Computed values

NbCoGa2 (P4/mmm) by r2SCAN → formation energy -0.3 eV/atom
tetragonal NaCl2F (P4/mmm) by LDA → formation energy -1.5 eV/atom
monoclinic AsTe2 (C2/m) by LDA → formation energy 0.0 eV/atom
rhombohedral YNaOS (R-3m) by PBEsol → formation energy -2.4 eV/atom